With HSE06@PBE, we obtain for gamma-Ge3N4 (Fd-3m) a computed band-gap energy of 3.1 eV. With DFT-LDA, we obtain for InGaAsSb (P3m1) (+1.6% biaxial strain in the (10-10) plane) a unit-cell parameter c of 7.175 Å, a density ρ of 5.635 g/cm3, a ⟨dNN⟩ of 2.591 Å, a distance from indium to the closest atom in its first coordination shell of 2.628 Å, a longest In–neighbour distance in the first coordination sphere of 2.720 Å and a strain component in the direction normal to (10-10) of -1.310 %. Calculations on monoclinic Mn3 Mo1 O8 (P2/m) (+2% biaxial strain parallel to (001), zero out-of-plane strain) with GGA-PBE yield a magnetization M of 0.3 μB/atom. With GGA-PBE, we obtain for Pd6Si2Ge (P-6) a mean density of states in a window of roughly ±0.2 eV centred on EF of 0.211 states/eV per atom. With r2SCAN meta-GGA, we obtain for orthorhombic F4 Mg1 Ni1 (Cmmm) (remark: doubtful: it includes the strain energy of another functional's geometry) a formation energy per atom of -3.1 eV/atom. Calculations on cubic Co1 Ga2 O4 (Fd-3m) (under uniaxial strain of -1% in the [110] direction) with GGA-PBE yield a density ρ of 5.804 g/cm3, a ⟨dNN⟩ of 1.996 Å, a distance from cobalt to the closest atom in its first coordination shell of 1.985 Å, a longest Co–neighbour distance in the first coordination sphere of 1.991 Å and a strain averaged over the two transverse directions of 0.305 %. With GGA-PBEsol, we obtain for SnC (P63mc) (-2.4% uniaxial strain along [1-100]) a cell volume per atom of 16 Å³ per atom. Calculations on tetragonal O6 Pb1 Ru2 Sr1 (P4/mmm) (P = 2 GPa) with r2SCAN meta-GGA yield a cell volume per atom of 12 Å³ per atom.